According to r²SCAN+U, CaGeO3 perovskite [#62] has a magnetic moment of 0.00 μB/atom.